{"compound": "Al8N5P3", "space_group": "P3m1", "system": "using the Ga8N5P3 cell parameters", "method": "PBEsol", "DOS within ~0.4 eV of EF [states/eV per atom]": 0.061}
{"compound": "TaV2N3", "space_group": "P31m", "method": "PBEsol", "DOS within ~0.4 eV of EF [states/eV per atom]": 0.522, "shear modulus (VRH average) [GPa]": 60.15, "VRH-averaged elastic modulus E [GPa]": 167.1, "elastic constant C11 [GPa]": 311.3, "elastic constant C12 [GPa]": 177.7, "elastic constant C13 [GPa]": 207.7}
{"compound": "HfGeSe4", "space_group": "I41/a", "method": "HSE06", "DOS within ~0.4 eV of EF [states/eV per atom]": 0.128}
{"compound": "Fe6AlGaSi4", "space_group": "I4/mmm", "method": "PBEsol", "DOS within ~0.4 eV of EF [states/eV per atom]": 0.634}
{"compound": "NiPdSi4", "space_group": "P4/mmm", "method": "r2SCAN", "DOS within ~0.4 eV of EF [states/eV per atom]": 0.272}
{"compound": "CoNiCuIn", "space_group": "Pmmm", "method": "WC", "DOS within ~0.4 eV of EF [states/eV per atom]": 1.037, "electron spin polarization in an energy window around EF [%]": -56.64, "highest spin moment of any atom [μB]": 1.173}
{"compound": "Mg3WP3", "space_group": "Cmcm", "method": "PBEsol", "DOS within ~0.4 eV of EF [states/eV per atom]": 0.335}
{"compound": "Nb3Ir", "space_group": "Pm-3n", "method": "PBEsol", "DOS within ~0.4 eV of EF [states/eV per atom]": 0.760, "shear modulus (VRH average) [GPa]": 109.2, "VRH-averaged elastic modulus E [GPa]": 284.5, "elastic constant C11 [GPa]": 456.0, "elastic constant C12 [GPa]": 133.2, "elastic constant C44 [GPa]": 83.64}
{"compound": "CaInBi2", "space_group": "C2/m", "method": "r2SCAN", "DOS within ~0.4 eV of EF [states/eV per atom]": 0.429, "maximum phonon frequency at Γ (simulation cell) [1/cm]": 150.4}
{"compound": "Ba3Sc2ZrO9", "space_group": "P-3m1", "system": "(11-20)-plane biaxial strain: +1.5%", "method": "HSE06", "DOS within ~0.4 eV of EF [states/eV per atom]": 0.590, "energy relative to the unstrained structure [meV per atom]": 4.824, "average in-plane stress (σxx + σyy)/2 (tensile > 0) [GPa]": 3.394}
{"compound": "D022 VNi3", "space_group": "I4/mmm", "method": "r2SCAN", "DOS within ~0.4 eV of EF [states/eV per atom]": 0.766}
{"compound": "ordered NbS0.75Se1.25", "space_group": "P3m1", "system": "-1.2% axial strain in the [1-100] direction", "method": "optB86b-vdW", "DOS within ~0.4 eV of EF [states/eV per atom]": 0.732}